Simulation summary

| Compound | Case | Method | Remark | Length of the O–Si bond [Å] | Oxygen–hafnium bond distance to the adsorbate [Å] |
|---|---|---|---|---|---|
| α-cristobalite SiO2(101) with 4.9 single silanols per nm² | surface O atom (bonded to Si, and to Hf of the adsorbate; 0.2 Å below the adsorbate-free surface's top heavy atom) beside the adsorbed product of the step O-H* + HfCp2Cl2 → O-Hf(C5H5)2Cl* + HCl, coverage 0.61 per nm² | r²SCAN+rVV10 | the product may have lower forms | 1.60 | 1.96 |